DFT results

α-cristobalite SiO2(101) with 4.9 NH2 per nm², gain peak (mostly the N-H stretch of NH2 bonded to Hf and Si) in the infrared difference spectrum (after less before, reacting groups only, field normal to the surface, 20 cm-1 line width) of the step N-H* + HfCl4 → N-HfCl3* + HCl, 1.6 nm² cell by r²SCAN+rVV10 (remark: not checked against measurements; one of several forms of this termination; the product may have lower forms) -> IR band strength gained per cell, quoted for a single line with the same peak height 10 km/mol
(001) face of silicon (2×1 structure, rest of the surface covered with H), gain peak (mostly the symmetric B-H stretch of BH2 bonded to Ge and Si) in the infrared difference spectrum (after less before, reacting groups only, field normal to the surface, 20 cm-1 line width) of the step BH3(g) → BH2* + H* (at the two atoms of one dimer (bare Si and bare Ge)), 2.4 nm² surface cell by r²SCAN+rVV10 (remark: not checked against measurements; this method's intensities are noisy on Si and Ge, and weak ones by twofold or more; the product may have lower forms) -> IR band strength gained per cell, quoted for a single line with the same peak height 18 km/mol
β-Si$_{3}$N$_{4}$(0001) with 6.0 NH$_{2}$/nm² and 6.0 NH/nm², gain peak (mostly the N-H stretch of hydrogen-bonded NH bonded to two Si; the lower in wavenumber of 2 such) in the infrared difference spectrum (after less before, reacting groups only, field normal to the surface, 20 cm-1 line width) of the step N-H* + SiMe2(NMe2)2 → N-SiMe2(NMe2)* + HNMe2, 1.5 nm² surface cell by r²SCAN+rVV10 (remark: not checked against measurements; the product may have lower forms) -> IR band strength gained per cell, quoted for a single line with the same peak height 29 km/mol
H-terminated Ge(110) (apart from the reaction site), gain peak (mostly the antisymmetric stretch of H bonded to Ge and Si) in the infrared difference spectrum (after less before, reacting groups only, field normal to the surface, 20 cm-1 line width) of the step SiH3* → SiH* + H2(g) (at two bonded surface atoms (Ge-SiH3 and Ge-H)), 1.4 nm² surface cell by r²SCAN+rVV10 (remark: not checked against measurements; this method's intensities are noisy on Si and Ge, and weak ones by twofold or more; the product may have lower forms) -> IR band strength gained per cell, quoted for a single line with the same peak height 29 km/mol